Simulation summary

monoclinic HfO<sub>2</sub> (P2<sub>1</sub>/c), N on the O site, on the O site with 4 Hf neighbours at a mean 2.20 Å, net spin 1 μB at charge 0 and 0 μB at charge -1, in a metastable form at charge 0 / DD-r²SCAN + one-dimensional multiphonon theory with HSE06 coupling (remark: one charge is never the lowest (negative U); the host also self-traps holes; other routes probably dominate; depends on where the coupling is taken; such values missed their lab check badly, and real capture can be far faster) / direct multiphonon capture cross-section at 300 K (hole capture at charge -1) 6.4e-17 cm²